Formula, Space group, System, Theory, Remark, Result
Tc2P3, -, "slab cut parallel to the (100) plane, thickness ~10 Å, Sb replacing the outermost P atoms", HSE06, -, electronic DOS in a window of about ±0.2 eV centered on the Fermi energy 0.326 states/eV per atom
AlCoMo3Nb3, R3, "Au_{Co} defect, 1 in every 4 substituted", rev-vdW-DF2, -, electronic DOS in a window of about ±0.4 eV centered on the Fermi energy 1.084 states/eV per atom; spin polarization ratio near the Fermi energy -0.31 %; total spin magnetic moment of the cell 5.145 μ_B; maximum site-projected spin moment 0.978 μ_B
Co3N, P6322, "H substituting for N, 1 in 6", PBEsol, -, energy of substitution 0.37 eV
CaTi2O4-type magnesium aluminate, -, "Se_{O} defect (next to 2 Al and 2 Mg), 1 in every 40 substituted", HSE06, -, energy of substitution 7.99 eV
AlZrHf5As2, Amm2, -, LDA, -, electronic DOS in a window of about ±0.4 eV centered on the Fermi energy 0.425 states/eV per atom
NbRhO4, P2/c, -, HSE06, -, lattice constant a 4.550 Å; cell length b 5.653 Å; unit-cell parameter c 5.076 Å; calculated density 6.609 g cm⁻³; mean distance to the closest neighbouring atom 1.945 Å; angle between the a and c axes of the conventional cell 90.84 °
rock-salt indium arsenide, -, "Zr_{In} defect, 1 in every 16 substituted", r²SCAN, doubtful, electronic DOS in a window of about ±0.4 eV centered on the Fermi energy 0.468 states/eV per atom
Hf2CN (100) surface, P4/nmm, slab thickness = 9.7 Å, r²SCAN, -, γ_surf 3.52 J/m^2
NiPt4Ti5Ge5, Cm, "V_{Ti} (q = 0) defect (site 1 of 5), supercell of 45 atoms", r2SCAN+rVV10, -, maximum site-projected spin moment 0.312 μ_B
Pb4SSeTe2 (010) surface, C2/m, slab thickness = 4.4 Å, r²SCAN, -, mean distance to the closest neighbouring atom 2.840 Å; slab thickness d between the centres of the outermost atoms 2.203 Å; shortest interatomic distance 2.711 Å
cubic barium stannate, Pm-3m, "Cr_{Sn} defect, 1 in every 8 substituted", TPSS, -, total spin magnetic moment of the cell 2 μ_B; maximum site-projected spin moment 1.985 μ_B
AgAu8 (110) surface, I4/mmm, slab thickness = 18.3 Å, EAM (force field), -, γ_surf 1.11 J/m^2
AlCo2Zr2 (010) surface, Immm, slab thickness = 10.4 Å, PBEsol, -, electron work function 4.31 eV
MnSeTe, P3m1, "two-dimensional crystal, 1-layer", rVV10, -, cleaving energy 0.49 J/m^2
ZnPdSm, P-62m, -, PBEsol, doubtful, electronic DOS in a window of about ±0.2 eV centered on the Fermi energy 3.590 states/eV per atom
Al3Ca2Se6, C2/m, -, PBEsol, -, electronic DOS in a window of about ±0.4 eV centered on the Fermi energy 0.351 states/eV per atom; G_VRH 25.61 GPa; Hill Young's modulus EH 66.28 GPa; frequency of the highest optical mode at Γ in the computed cell 346.3 cm-1; ν_VRH 0.294; polycrystalline longitudinal elastic wave velocity vl 4.554 km s⁻¹
HfWZn4, F-43m, "neutral Zn vacancy, 24-atom cell", r²SCAN, -, electronic DOS in a window of about ±0.4 eV centered on the Fermi energy 0.626 states/eV per atom
Pt2CoHf, P4/mmm, "Au_{Pt} defect, dopant: Au, 12.5%", PBEsol, -, lattice constant a 3.868 Å; unit-cell parameter c 3.941 Å; mean dopant-site bond length (CN = 12) 2.769 Å; relative change in volume per atom 0.712 %
Ag3TeSe3Br, R3m, -, DSH, -, calculated band gap 2.12 eV
TiHf5N6, R32, -, r2SCAN+rVV10, -, electronic DOS in a window of about ±0.4 eV centered on the Fermi energy 0.266 states/eV per atom
Ti3ZrGe3Si5, P2, -, r2SCAN+D3(BJ), -, electronic DOS in a window of about ±0.4 eV centered on the Fermi energy 0.344 states/eV per atom
ZnCd5STe5, Pmm2, -, HSE06, -, lattice constant a 4.512 Å; cell length b 4.512 Å; unit-cell parameter c 19.13 Å
RbAuSe, Cmcm, -, LDA, -, calculated largest spacing between adjacent energy levels near the Fermi level 1.515 eV; calculated E_LUMO − E_HOMO 1.515 eV
W2Ta5CN6, P3m1, -, mBEEF, -, electronic DOS in a window of about ±0.4 eV centered on the Fermi energy 0.290 states/eV per atom